| Crystal | Symmetry | Theory | Result |
|---|---|---|---|
| tetragonal Y₂NiAl₈ | P4/mmm, tetragonal | r2SCAN | ε″ (interband, 0.5 eV) 25; ε″ (interband, 0.75 eV) 26; ε″ (interband, 1 eV) 22; ε″ (interband, 1.25 eV) 19; ε″ (interband, 1.5 eV) 24; ε″ (interband, 2 eV) 26 |
| tetragonal Y₃AgAu₂ | P4/mmm, tetragonal | r2SCAN | elastic tensor component C11 129 GPa; elastic tensor component C12 67.2 GPa; elastic tensor component C13 66.0 GPa; elastic tensor component C33 125 GPa; elastic tensor component C44 34.6 GPa; elastic tensor component C66 34.5 GPa |
| hexagonal YRh₃Zn₂ | P6/mmm, hexagonal | r2SCAN | principal component of the electric field gradient at the yttrium site 1.26 ×10²¹ V/m²; asymmetry parameter of the electric field gradient at Y 0.00; principal component of the electric field gradient at the rhodium site 7.73 ×10²¹ V/m²; asymmetry parameter of the electric field gradient at Rh 0.89; principal component of the electric field gradient at the zinc site -7.16 ×10²¹ V/m²; asymmetry parameter of the electric field gradient at Zn 0.00 |
| orthorhombic Nb₂MnRh₃ | Cmmm, orthorhombic | r2SCAN | (ρλ)_max (worst transport axis) 14.4 ×10⁻¹⁶ Ω m²; current spin polarisation P -34 % |
| monoclinic Sr₆Bi₂AsS | P2₁/c, monoclinic | r2SCAN+rVV10 | principal component of the electric field gradient at the bismuth site -14.9 ×10²¹ V/m²; asymmetry parameter of the electric field gradient at Bi 0.54; Bi quadrupolar coupling magnitude 152 MHz; highest NQR transition frequency for Bi 24.7 MHz; principal component of the electric field gradient at the arsenic site -5.36 ×10²¹ V/m²; asymmetry parameter of the electric field gradient at As 0.83 |
| Hf3Cu4 | I4/mmm | r2SCAN | volume per atom 16 Å3/atom |
| C4H14N2O11S2U | C2/c | r2SCAN+rVV10 | energy separation ΔE to the next valence band 0.00 eV |
| Sr3Ca3Au4 | Amm2 | r2SCAN | ⟨V_Bader⟩(Sr) 21.5 Å^3; ⟨V_Bader⟩(Ca) 22.0 Å^3; ⟨V_Bader⟩(Au) 41.7 Å^3 |